Computed values

Crystal, System, Method, Ge-O distance at the transition state (a bond that the reaction forms) [Å], Ge-H distance at the transition state (a bond that the reaction forms) [Å], Oxygen–hydrogen separation in the transition state for the bond that breaks [Å], TS bond distance of the Ge–Ge bond cleaved in the reaction [Å], Lower limit of the transition-state imaginary vibrational frequency [cm-1]
"Ge(111), with one H on each top Ge atom", "etch step (*Ge)GeBr3 + H2O(g) → *GeH + GeBr3(OH)(g) (H2O breaking the last Ge-Ge back bond), 1.25 nm² cell", r2SCAN+rVV10, 1.95, 2.05, 1.06, 3.63, 220